Simulation summary

The reaction Cl(g) → Cl(surface) on initially clean Ag(111) after adsorption of 20.8 Cl atoms per nm² (0.86 nm² slab cell) was studied in r2SCAN+rVV10 (remark: this method missed its lab check; a rebuilt layer, which a real surface needn't reach), where its mean reaction energy (from zero up to this coverage) equals -2.72 eV.
Within HSE06//r2SCAN+rVV10, the reaction H(surface) + HBr(g) → Br(surface) + H2(g) on mixed H/Br-terminated Si(110), made from the one-H-per-top-Si-atom surface by replacing 4.8 H per nm² with Br (1.25 nm² slab cell) (remark: r2SCAN+rVV10 missed its lab check on metals) is found to have a mean reaction energy (from zero up to this coverage) of -0.59 eV and a mean reaction energy (from 2.4 per nm² up to this coverage) of -0.53 eV.
Within RPBE//r2SCAN+rVV10, the reaction O(surface) + 2 HCl(g) → 2 Cl(surface) + H2O(g) on originally adsorbate-free bixbyite Y$_{2}$O$_{3}$(111) following oxygen-to-chlorine exchange (3.1 O removed per nm², 2 Cl added per O removed) (1.94 nm² slab cell) (remark: not checked against measurements; a rebuilt layer, which a real surface needn't reach) is found to have a mean reaction energy (from zero up to this coverage) of -2.25 eV and a mean reaction energy (from 1.5 per nm² up to this coverage) of -1.61 eV.
Within HSE06//r2SCAN+rVV10, the reaction HF(g) → HF(surface, split or whole) on OH-terminated amorphous Al$_{2}$O$_{3}$ (restructured, HF uptake of 1.8 molecules nm⁻²) (1.11 nm² slab cell) (remark: not checked against measurements; a rebuilt layer, which a real surface needn't reach; one patch of a glass that a learned potential made) is found to have a mean reaction energy (from zero up to this coverage) of -1.44 eV and a mean reaction energy (from 0.9 per nm² up to this coverage) of -1.12 eV.
Within RPBE//r2SCAN+rVV10, the reaction HF(g) → HF(surface, split or whole) on initially bare m-HfO$_{2}$(-111) after adsorption of 3.1 HF/nm² (1.31 nm² slab cell) (remark: not checked against measurements; a rebuilt layer, which a real surface needn't reach) is found to have a mean reaction energy (from zero up to this coverage) of -1.40 eV and a mean reaction energy (from 1.5 per nm² up to this coverage) of -1.36 eV.
Within RPBE//r2SCAN+rVV10, the reaction 1/2 F2(g) → F(surface) on TiN(111), with a full layer of O in the places of the next N, after adsorbing 19.4 F per nm² (0.93 nm² slab cell) (remark: not checked against measurements; a rebuilt layer, which a real surface needn't reach) is found to have a mean reaction energy (from zero up to this coverage) of -3.23 eV and a mean reaction energy (from 12.9 per nm² up to this coverage) of -3.18 eV.
Within rev-vdW-DF2//r2SCAN+rVV10, the reaction F(g) → F(surface) on NiAl (110) surface, bare before adsorption, with 8.7 × 10¹⁴ F atoms/cm² adsorbed (0.92 nm² slab cell) (remark: r2SCAN+rVV10 missed its lab check; a rebuilt layer, which a real surface needn't reach) is found to have a mean reaction energy (from zero up to this coverage) of -5.36 eV.
The reaction H2S(g) → S(surface) + H2(g) on initially bare Ni(111), after adsorbing 19.2 S per nm² (0.62 nm² cell) was studied in rev-vdW-DF2//r2SCAN+rVV10 (remark: r2SCAN+rVV10 missed its lab check; a rebuilt layer, which a real surface needn't reach; its electronic state is in doubt), where its mean reaction energy (from zero up to this coverage) equals -1.11 eV.
Within RPBE//r2SCAN+rVV10, the reaction H(g) → H(surface) on H adsorbed on clean diamond C(100)-2×1 with unbuckled dimers, 11.9 atoms/nm² (1.01 nm² slab cell) (remark: r2SCAN+rVV10 missed its lab check on metals; r2SCAN+rVV10's magnetism here may be an artefact) is found to have a mean reaction energy (from zero up to this coverage) of -4.10 eV.
Within HSE06//r2SCAN+rVV10, the reaction HF(g) → HF(surface, split or whole) on HF-covered GaN(10-10) (1.0 HF/nm², initially bare) (0.99 nm² slab cell) (remark: not checked against measurements) is found to have a mean reaction energy (from zero up to this coverage) of -2.62 eV.
The reaction HCl(g) → HCl(surface, split or whole) on hydroxylated anatase TiO$_{2}$(001) at 4.7 terminal OH per 100 Å² after adsorbing 0.8 HCl per 100 Å² (1.28 nm² slab cell) was studied in RPBE//r2SCAN+rVV10 (remark: not checked against measurements; a rebuilt layer, which a real surface needn't reach), where its mean reaction energy (from zero up to this coverage) equals -0.31 eV.
The reaction 1/2 H2(g) → H(surface) on initially bare Ru(0001), after adsorbing 15.9 H per nm² (0.76 nm² cell) was studied in RPBE//r2SCAN+rVV10 (remark: r2SCAN+rVV10 missed its lab check), where its mean reaction energy (from zero up to this coverage) equals -0.40 eV and its mean reaction energy (from 11.9 per nm² up to this coverage) equals -0.35 eV.
The reaction O(surface) + Cl2(g) → 2 Cl(surface) + 1/2 O2(g) on originally adsorbate-free bixbyite In$_{2}$O$_{3}$(111) following oxygen-to-chlorine exchange (5.1 O removed per nm², 2 Cl added per O removed) (1.78 nm² slab cell) was studied in rev-vdW-DF2//r2SCAN+rVV10 (remark: not checked against measurements; a rebuilt layer, which a real surface needn't reach), where its mean reaction energy (from zero up to this coverage) equals -1.00 eV.
Within HSE06//r2SCAN+rVV10, the reaction S(surface) + HF(g) + 1/2 H2(g) → F(surface) + H2S(g) on 1L MoS$_{2}$, fluorine-for-sulfur substitution, 5.7 atoms/nm² (1.40 nm² slab cell) (remark: not checked against measurements; a rebuilt layer, which a real surface needn't reach) is found to have a mean reaction energy (from zero up to this coverage) of 1.67 eV and a mean reaction energy (from 2.9 per nm² up to this coverage) of 1.21 eV.
The reaction O(surface) + F2(g) → 2 F(surface) + 1/2 O2(g) on alpha-cristobalite SiO$_{2}$(101) initially bearing 4.9 × 10¹⁴ F/cm², with one O replaced by 2 F at each of 0.6 × 10¹⁴ sites/cm² (1.63 nm² slab cell) was studied in r2SCAN+rVV10 (remark: not checked against measurements), where its mean reaction energy (from zero up to this coverage) equals -3.97 eV.
The reaction HCl(g) → Cl(surface) + 1/2 H2(g) on InP (110) surface, bare before adsorption, with 1.4 × 10¹⁴ Cl atoms/cm² adsorbed (1.47 nm² slab cell) was studied in r2SCAN+rVV10 (remark: this method missed its lab check on metals), where its mean reaction energy (from zero up to this coverage) equals -0.74 eV.
The reaction OH(surface) + 1/2 Cl2(g) → Cl(surface) + 1/2 O2(g) + 1/2 H2(g) on β-Si$_{3}$N$_{4}$(0001) terminated by 6.0 OH and 6.0 NH per nm², after substitution of 4.0 OH per nm² by Cl (1.50 nm² slab cell) was studied in HSE06//r2SCAN+rVV10 (remark: not checked against measurements; the starting surface has a lower form), where its mean reaction energy (from zero up to this coverage) equals 1.90 eV.
The reaction HCl(g) → Cl(surface) + 1/2 H2(g) on initially clean Al(110) after adsorption of 8.9 Cl atoms per nm² (0.90 nm² slab cell) was studied in rev-vdW-DF2//r2SCAN+rVV10 (remark: r2SCAN+rVV10 missed its lab check; a rebuilt layer, which a real surface needn't reach), where its mean reaction energy (from zero up to this coverage) equals -1.44 eV.
The reaction 1/2 H2(g) → H(surface) on initially clean Ir(100) after adsorption of 10.2 H atoms per nm² (1.18 nm² slab cell) was studied in r2SCAN+rVV10 (remark: this method missed its lab check), where its mean reaction energy (from zero up to this coverage) equals -0.82 eV and its mean reaction energy (from 6.8 per nm² up to this coverage) equals -0.85 eV.
Within RPBE//r2SCAN+rVV10, the reaction OH(surface) + 1/2 F2(g) → F(surface) + 1/2 O2(g) + 1/2 H2(g) on (0001) face of 4H-SiC, each outermost silicon atom capped by one OH, after exchanging 1.0 OH per square nanometer for fluorine (0.98 nm² slab cell) (remark: r2SCAN+rVV10 missed its lab check on metals; on the hexagonally stacked one of this polytype's two terraces; the starting surface has a lower form) is found to have a mean reaction energy (from zero up to this coverage) of -0.64 eV.
The reaction 1/2 O2(g) → O(surface) on initially clean Cu(111) after adsorption of 13.7 O atoms per nm² (0.66 nm² slab cell) was studied in RPBE//r2SCAN+rVV10 (remark: r2SCAN+rVV10 missed its lab check; a rebuilt layer, which a real surface needn't reach), where its mean reaction energy (from zero up to this coverage) equals -0.98 eV and its mean reaction energy (from 9.1 per nm² up to this coverage) equals -0.68 eV.
Within HSE06//r2SCAN+rVV10, the reaction F(g) → F(surface) on initially bare Ge(100), with buckled dimers (p(2×2)), after adsorbing 7.8 F per nm² (1.28 nm² cell) (remark: r2SCAN+rVV10 missed its lab check on metals; a rebuilt layer, which a real surface needn't reach) is found to have a mean reaction energy (from zero up to this coverage) of -4.32 eV.
Within r2SCAN+rVV10, the reaction Cl(g) → Cl(surface) on rearranged form of bare C54-TiSi2(001), after adsorbing 7.7 Cl per nm² (1.57 nm² slab cell) (remark: not checked against measurements; a rebuilt layer, which a real surface needn't reach) is found to have a mean reaction energy (from zero up to this coverage) of -3.76 eV.
Within rev-vdW-DF2//r2SCAN+rVV10, the reaction HCl(g) → HCl(surface, split or whole) on initially bare Si0.5Ge0.5(100), with buckled dimers (p(2×2)), after adsorbing 1.6 HCl per nm² (1.23 nm² slab cell) (remark: r2SCAN+rVV10 missed its lab check on metals; one random arrangement of the alloy) is found to have a mean reaction energy (from zero up to this coverage) of -2.14 eV and a mean reaction energy (from 0.8 per nm² up to this coverage) of -2.20 eV.